Simulation summary

According to PET-OMat-S (machine-learned potential), CoCu in Pm-3m (at 10 GPa) has a volume of 10.7 Å³/atom.
According to HSE06, Rh$_2$Al$_3$ in #164 has a volume of 15.2 Å³/atom.